Computed values

Compound & System & Method & Remark & Result \\
\hline
H-covered Si(111) & reaction AsH3(g) + H* → AsH2* + H2(g) (exchange with a surface group; the two bonds swap partners) at a surface Si atom, 1.15 nm² cell & r2SCAN+rVV10 & - & Δμ$_{z}$ per cell at the TS relative to the surface before reaction (z along the outward normal) -0.01 e Å; net charge on the reacting Si atom from Hirshfeld population analysis of the transition state 0.06 e; net charge on the reacting As atom from Hirshfeld population analysis of the transition state 0.11 e; Δμ$_{⊥}$ per cell after the step vs. the surface before it (positive outward, any gas product removed) -0.01 e Å \\
Si0.5Ge0.5(100)-(2×1), with one F on each dimer atom & etch step H(g) → H (on the site's neighbour Si), with the surface's Ge-Si parted (the first reaction of H• near the Si-Si back bond of (*GeF)(*Si)2SiF), at a site with one Si that starts bonded to Si at 2.35, Ge at 2.40, Ge at 2.40 and Ge at 2.40 Å, 1.22 nm² cell & r2SCAN+rVV10 & one random arrangement of the alloy & Δμ$_{z}$ per cell (surface with adsorbed products − initial surface, z pointing out of the surface) -0.05 e Å \\
β-Si$_{3}$N$_{4}$(0001) with F and NH coverages of 6.0 and 6.0 nm⁻² & etch step (*N)2(*NH)SiF + H2O(g) → (*N)2SiF(OH)···*NH2 (H2O adding across the Si-N back bond (to *NH)), 1.50 nm² slab model & r2SCAN+rVV10 & - & transition-state shift in the cell's outward dipole moment, referenced to the surface before the step -0.02 e Å; Δμ$_{z}$ per cell (surface with adsorbed products − initial surface, z pointing out of the surface) 0.05 e Å \\
OH-terminated α-quartz SiO$_{2}$(0001) (geminal silanols, 9.7 OH/nm²) & etch step (*O)SiF3 + CHF3(g) → *OCHF2 + SiF4(g) (CHF3 breaking the last Si-O back bond; once the site has reacted with 1 HF), 1.44 nm² slab model & r2SCAN+rVV10 & - & change in supercell dipole along the outward surface normal, from the pre-reaction surface to the post-reaction surface free of gaseous products 0.12 e Å \\
Ge(110), with one H on each top Ge atom & etch step (*Ge)(*GeH)2GeH + HF(g) → (*Ge)(*GeH)GeHF + *GeH2 (HF breaking the Ge-Ge chain bond), 1.36 nm² cell & r2SCAN+rVV10 & - & transition-state shift in the cell's outward dipole moment, referenced to the surface before the step -0.15 e Å; q$_{Hirshfeld}$(reacting F, TS) -0.14 e; q$_{Hirshfeld}$(reacting H, TS) 0.05 e; Δμ$_{z}$ per cell (surface with adsorbed products − initial surface, z pointing out of the surface) -0.13 e Å \\